Simulation summary

We ran r2SCAN+rVV10 on the reaction O-Cu(dmap)* + H2O → O-Cu(OH)* + Hdmap (co-reactant's ligand exchange; following O-H* + Cu(dmap)2 → O-Cu(dmap)* + Hdmap; the grafted Cu is bonded to one O and one OH of the surface; dmap = 1-dimethylamino-2-propoxo) on low-cristobalite SiO₂(101) with 4.9 single silanol groups per square nanometre (1.63 nm² surface cell) (remark: the reference surface relaxed to a lower form) and found that its transition-state interatomic distance of the H–O bond made in the reaction is 1.41 angstrom, its transition-state interatomic distance of the Cu–O bond made in the reaction is 1.99 angstrom, its d(O–H) at the TS (bond cleaved) is 1.07 angstrom, its d(Cu–O) at the TS (bond cleaved) is 2.31 angstrom, its d(Cu–N) at the TS (bond cleaved) is 2.01 angstrom and its lower bound on ν_imag at the transition state is 215 1/cm.